Simulation summary

Crystal	Symmetry	System	Functional	Remark	Result
clean TiN(100) surface	-	N atom (in C10H24N3W; bonded to C and W) of the adsorbed product of the step W(NtBu)2(NMe2)2 → W(NtBu)2(NMe2)* + NMe2*, 0.86 nm⁻² coverage	r2SCAN+rVV10	the product may have lower forms	bond length d(N-C) 1.44 angstrom; bond length d(N-W) 1.78 angstrom; Δz above the uppermost heavy atom of the adsorbate-free surface 3.3 angstrom
the aqueous cleavage of the Si-Ge bond of Si(OH)2-Ge on an edge of a ten-atom cage cut from silicon and capped with H, as on a (100) face, with Si elsewhere (a cluster model of SiGe) by HF	-	3 further explicit waters, etchant at 1 mol/L, associative path	r2SCAN-D4/SMD//B3LYP-D4	this method missed its lab check; in ωB97M-V/SMD it lies below a neighboring minimum, so is no barrier from that side	Gibbs energy at 25 °C of the second transition state, where the silicon–germanium bond breaks, referenced to infinitely separated reactants 31.9 kJ/mol
interstitial F at the coincidence interface of NiAl(110) with two sheets of graphene	-	one solute atom per 1.04 nm², matched at 9:20 surface cells, rotated by 30°, graphene strained by 0.8% and -1.2%	rev-vdW-DF2	the same calculation in r2SCAN missed its lab check; an idealized interface, with no sites tried inside the graphene	solute-induced change in the work of separation per solute atom in the Rice-Wang model, solute on the NiAl side after fracture (negative = embrittling) -0.31 eV
buckled-dimer Si0.5Ge0.5(100)p(2×2) surface without adsorbates	-	surface Si atom (bonded to Si and 2 Ge, and to O of the adsorbate; 4.2 Å below the adsorbate-free surface's top heavy atom) beside reacted RuO4 (split into ORu (on Ge and Si), 2 × O (on Ge and Si) and O (on Si)), 0.82 nm⁻² coverage	r2SCAN+rVV10	one random arrangement of the alloy; other products may be lower	Si–Si bond length 2.34 angstrom; bond length d(Si-Ge) 2.42 angstrom; Si–O(ads) bond length 1.65 angstrom
clean Rh(111)	-	C atom (in C5H7CuO2; bonded to O and 2 C; one of 2 alike) of the adsorbed product of the step Cu(acac)2 → Cu(acac)* + acac*, 1.01 nm⁻² coverage	RPBE ΔSCF on r2SCAN+rVV10 geometries	its lab check passed, but had no case like this; the product may have lower forms	C 1s core-level binding energy relative to E_F (calibrated against one experimental peak) 285.79 eV
H/GaN(0001), with the reaction site excluded from the H coverage	-	reaction H2O(g) + CH3* → OH* + CH4(g) (exchange with a surface group; the molecule's H atom bonds to the surface group's C atom, and the rest of the molecule stays on the surface) at a surface Ga atom, θ(H) = 3/4, H adsorbed on a neighbouring Ga atom, in-plane cell area 1.05 nm²	RPBE//r2SCAN+rVV10	not checked against measurements	energy of adsorption before reaction, with negative values for bound states -0.68 eV; overall reaction energy, from separated reactants to separated products -0.61 eV; reaction energy from separated reactants to adsorbed products, before desorption -0.40 eV; desorption energy of the gas-phase product -0.21 eV
clean 4H-SiC(11-20) surface	-	surface C atom (bonded to H and 3 Si; level with the adsorbate-free surface's top heavy atom) beside reacted EtSH (split into C2H5S (on Si) and H (on C)), 0.93 nm⁻² coverage	r2SCAN ΔSCF on r2SCAN+rVV10 geometries	its lab check passed, but had no case like this; other products may be lower	C 1s core ionization energy (relative to the vacuum level of the surface with no adsorbate, calibrated using one experimental peak) 288.52 eV; C 1s relative binding energy (substrate line set to zero) 0.71 eV; C 1s initial-state shift vs. the substrate line 0.36 eV; final-state contribution to the C 1s core-level shift relative to the substrate peak 0.35 eV
bare 2×2-reconstructed Si(111) containing adatoms and rest atoms, following chlorine adsorption to 10.4 × 10¹⁴ cm⁻²	-	reaction HCl(g) → Cl(surface) + 1/2 H2(g), periodic surface cell, 1.53 nm² in area	rev-vdW-DF2//r2SCAN+rVV10	r2SCAN+rVV10 missed its lab check on metals; a rebuilt layer, which a real surface needn't reach	mean reaction energy between zero coverage and this coverage -1.45 eV
decomposition of chemisorbed or physisorbed SiHF to surface-bound SiF and H on Co/Si-terminated CoSi2(110)	-	-	harmonic transition-state theory on optB88-vdW//rev-vdW-DF2	the same calculation in rev-vdW-DF2 missed its lab check on barriers	log10(k_f/s⁻¹) at 200 °C 9.8; log10(k_f/s⁻¹) at 300 °C 10.3; log10(k_f/s⁻¹) at 400 °C 10.6; log10 of the reverse rate coefficient in s⁻¹ per surface site at 300 °C, for unit coverages of the reacting species 8.0
In-Ga-Zn oxide (amorphous, 1:3:2 metal atomic ratio)	-	O atom (bonded to 1 Ga and 2 Zn; 2.60 Å from the defect) at interstitial H (charge -1; as a hydroxyl; nearest metals Ga at 2.4 Å, Ga at 2.7 Å, Ga at 2.7 Å, Zn at 2.7 Å and Zn at 2.7 Å)	r²SCAN	not checked against measurements; a learned potential made the glass; metals trap two of the electrons, and in HSE06 such forms are almost never as stable as charge +1; includes a lasting rearrangement of the glass; without the cell's charged background, about 0.2 eV higher per unit of positive charge; with the core hole its sign may differ	O 1s BE shift (initial state only) vs. mean O BE of the defect-free film -0.31 eV; O 1s binding energy shift in the initial-state approximation, relative to the same atom without the defect -0.05 eV
α-Al2O3	-	complex formed by substitutional Ga on the Al site and substitutional N on the O site, charge 0, spin 1/2, about C1 symmetry, nucleus: N with 1 Ga at 1.89 Å and 3 Al at 1.89 to 2.03 Å, part of the defect and with the most spin	PBEsol on HSE06 geometries	-	isotropic part of the nitrogen-14 hyperfine tensor 17.0 MHz; ¹⁴N dipolar HFCC A_dip (A∥ = A_iso + 2A_dip) 34.5 MHz; quadrupolar coupling constant C_Q for nitrogen-14 5.22 MHz; site spin magnetisation (Voronoi-cell integration) 0.731 electrons
hexagonal La2O3	P-3m1	Ti on La's site, charge +2, spin 1/2, about Cs symmetry, nucleus: La with 7 O at 2.35 to 2.83 Å, 4.98 Å from the atom with the most spin, mean of 2 alike	HSE	-	site spin magnetisation (Voronoi-cell integration) 0.000 electrons
clean Mo(110)	-	ordered monolayer of the carboxylic acid C12H25NO2 (R-COOH → RCOO* + ½ H2, R = 11-aminoundecyl)	r2SCAN+rVV10 on rev-vdW-DF2 geometries	this kind of calculation missed its lab check; at one density or more, a carboxylate has bent over, and binds through its carbon too	most favourable monolayer density in terms of energy per molecule (of 3.58, 4.09 and 4.77) 3.58 molecules/nm²
In-Ga-Zn oxide (amorphous, 5:1:6 metal atomic ratio)	-	O atom (bonded to 4 Zn; 2.50 Å from the defect) at an O vacancy holding two H (charge 0; as two H on metals; the missing O was bonded to 4 Zn; nearest metals Zn at 1.9 Å, Zn at 1.9 Å, Zn at 1.9 Å, Zn at 2.2 Å and Ga at 3.5 Å)	LAK on r2SCAN geometries	such values missed their lab check; a learned potential made the glass	¹⁷O QCC (C_Q) 1.32 MHz
Si dangling bond (backed by two Si and one Ge) with As in place of the Si near the interface of SiO2 on Si0.5Ge0.5(001) strained to Si	-	d_int = 0.8 Å (in Si0.5Ge0.5, from interface #2)	HISS	one site in one model; not checked against measurements	passivation reaction energy (negative if exothermic) exchanging atoms with grey As and Si (Fermi level at mid-gap of Si0.5Ge0.5) -1.43 eV
fluorinated monoclinic HfO2(001), with 7.6 bridging F per nm²	-	N atom (bonded to H and 2 Si) of intact adsorbed SiMe3(NHSiMe3), coverage 0.95 per nm²	PBEsol ΔSCF on r2SCAN+rVV10 geometries	its lab check passed, but had no case like this; one of several forms of this termination; the surface is metastable, as it has a lower form	N 1s core ionization energy (relative to the vacuum level of the surface with no adsorbate, calibrated using one experimental peak) 403.19 eV
amorphous TiO2	-	reaction Ti-O + H2S → Ti-SH + H-O of one molecule with one Ti-O bond, at one 1.88 Å bond picked for a low transition state, with the attacked Ti bonded to 6 O, and the leaving O to 3 Ti at angles of 94° and 131° to the bond	PBE0-D3(BJ) on r2SCAN+rVV10 geometries	a learned potential made the glass	theoretical band gap E_g at Γ of the pristine host (no molecule present) 4.97 eV; theoretical HOMO–LUMO gap of the reactant-complex cell at Γ 4.34 eV
ZnO	-	substitutional Ir on the Zn site, total spin moment of 1 μB in the +2 charge state and 2 μB in the +1 charge state	HISS + one-dimensional multiphonon theory with HSE06 coupling	the carrier changes its orbital on the way; from an extrapolated curve; depends on where the coupling is taken; such values missed their lab check badly, and real capture can be far faster	direct multiphonon-emission cross section for valence-band hole capture at 300 K, q = +1 1.7e-18 cm²
Mg/Nb co-substituted Pca2₁ HfO2 (Mg on 3.12% of cation sites, Nb on 6.25% of cation sites)	-	zero pressure, one Hf29Nb2MgO64 SQS	HSE	not checked against measurements	unit-cell edge length a 5.240 angstrom; lattice constant b 5.019 angstrom; lattice constant c 5.052 angstrom
In vacancy close to the interface between HfO2 and the In-terminated InAs(001) surface	-	1.0 Å deep in InAs from its bottom cation-terminated (001) interface with HfO2 (interface 2), site with 2 As and 2 O nearest neighbors	HSE	one site in one model; one charge is only metastable; the defect moves or rebonds away from this site; includes a wider rearrangement of the stack; this method missed its lab check	E_t − E_v (-1/-2), InAs 1.78 eV; (-1/-2) charge transition level below the CBM of InAs -1.54 eV; E(-1/-2) − E_V, with E_V of amorphous HfO2 3.93 eV; (-1/-2) charge transition level below the CBM of amorphous HfO2 1.62 eV; E_t − E_v (-1/-3), InAs 1.17 eV; (-1/-3) charge transition level below the CBM of InAs -0.92 eV
HfF4(100) with one added HfF4 unit	-	reaction Hf* + 4 F* + Ga(NMe2)3(g) → HfF3(NMe2)(g) + GaF(NMe2)2(g) at the added Hf atom (originally bonded to 6 F), 1.52 nm² cell	rev-vdW-DF2//r2SCAN+rVV10	r2SCAN+rVV10 missed its lab check on which materials etch	energy change of the overall reaction per etched atom 1.75 eV
Ga DB (As_2O back-bonded) near Al2O3/GaAs(001) with Ga termination	-	0.5 Å into the GaAs from interface 2, the lower cation-terminated (001) face of GaAs against Al2O3, total charge 0, reaction: Ga• + H2 → Ga-H + H	r²SCAN	one path at one site in one model; not checked against measurements	ΔE_rxn (separated reactants → separated products) 1.39 eV
In-Ga-Zn oxide (amorphous, 4:2:3 metal atomic ratio)	-	O atom (neighbours Ga at 1.92 Å (which has 4 O), Zn at 1.94 Å (4 O), Ga at 1.98 Å (5 O), In at 2.63 Å (5 O); 3.35 Å from the defect) at an O vacancy (charge 0; the missing O was bonded to 2 In and 1 Ga; nearest metals Ga at 1.4 Å, In at 1.8 Å, In at 2.3 Å, Zn at 2.7 Å and Zn at 3.4 Å), broadening of 1 eV, energy axis shifted so the ZnO peak matches experiment	r2SCAN with a full core hole	not checked against measurements; a learned potential made the glass	σ_peak (O K-edge absorption, 1st of 2 peaks) 1.20 Mb; peak absorption cross section at the oxygen K edge (2nd peak out of 2) 0.89 Mb
gas-phase dissociative ionization e⁻ + As(OH)(OiPr)2 → As(OiPr)2⁺ + OH + 2 e⁻	-	-	PBE0-D3(BJ)//ωB97X-D3(BJ)	not checked against measurements	thermochemical threshold E_th(0 K) 10.37 eV